Calculated properties

At the optB88-vdW//rev-vdW-DF2 level, the surface reaction CH2C(CH2)CH2O(ads) + O(ads) → CH2C(CH2)CHO(ads) + OH(ads) on Ru(10-11) (remark: the same calculation in rev-vdW-DF2 missed its lab check) shows an activation energy relative to the separately adsorbed reactants of 1.57 eV. According to DD-PBE0 on HSE06 geometries, Mg on Ga's site next to a vacancy of Ga in wurtzite GaN in P63mc (charge -1, spin 3/2, about C1 symmetry, nucleus: Ga with 4 N at 1.93 to 1.95 Å, 5.15 Å from the atom with the most spin) has a N↑ − N↓ in the atom's Voronoi cell of -0.002 electrons. According to ωB97M-V//r2SCAN+rVV10, SiH4 adsorbed on AlN(0001), with three F for every four top Al atoms (coverage 1.00 per nm², intact) (remark: not checked against measurements; the slab has an unscreened polarization field; a bond of the surface opens) has an adsorption energy, defined as E(adsorbate/surface) − E(surface) − E(free adsorbate) of -0.72 eV. At the PBEsol level, indium-doped wurtzite AlN (8.33% of cation sites) ((0001) film, equibiaxial strain -2%, one SQS realization (Al44In4N48), lowest unconstrained path found for polarization switching in 48 f.u.) (remark: not checked against measurements) shows a polarization reversal barrier of 99.1 meV per formula unit. At the HSE06 at r2SCAN's lattice level, the phosphorus-aluminum pair (P_Si–Al_Si) in hafnon (hafnium silicate) (Cs-symmetric defect, net charge 0) shows an interatomic distance d_P–O from the defect P, averaged over 4 adjacent O atoms of 1.538 Å. At the transition-state theory on r2SCAN+rVV10 level, the reaction MoO2Cl2 → MoO2Cl* + Cl* at a full inhibitor layer of (dimethylamino)trimethylsilane (bound by SiMe3(NMe2) → SiC5H14N* + ½ H2; 2.0 per nm²) on Mo (110), bare (A = 1.54 nm², P = 10 Pa) (remark: not checked against measurements; an upper limit; the inhibitors move aside, over an unknown barrier; with estimated vibrations) shows a log10 of the net rate per site in s⁻¹ at 250 °C, ignoring competing reactions of 4.2, a log10 of the net rate per site in s⁻¹ at 400 °C, ignoring competing reactions of 4.2 and a log10 of the net rate per site in s⁻¹ at 550 °C, ignoring competing reactions of 4.1. According to ωB97X-D3(BJ), gaseous ZnCl(OtBu)⁻ (doublet, anion of: (tert-butoxo)chlorozinc) has a Hirshfeld atomic charge of Zn of 0.08 e, a Hirshfeld atomic charge of Cl of -0.49 e, an OtBu Hirshfeld charge of -0.59 e, a Hirshfeld spin population on the Zn atom of 0.83, a Hirshfeld spin population on the Cl atom of 0.09 and a Hirshfeld-integrated spin density ρ_s on the tert-butoxide group of 0.07. At the transition-state theory on r2SCAN+rVV10 (no better than guessing on published processes) level, the initial uptake of tricarbonyl(trimethylenemethane)ruthenium after the inhibitor aniline (100 Pa; a layer with a one-molecule gap in each cell wherever it stays) on bare Ru(0001) versus amorphous Si3N4 with 4.3 F and 4.3 NH per nm² (P_prec = 10 Pa) (remark: this method missed its lab check on sticking probabilities; first steps on ideal surfaces, not a film's selectivity; one patch of a glass that a learned potential made; the slab has a lower form; this approach missed its lab check on selectivity; uptake on Ru(0001) may be too high; uptake on fluorinated Si3N4 may be too low) shows a log10 of the uptake rate on Ru(0001) over that on fluorinated Si3N4 (150 °C) of 15.0.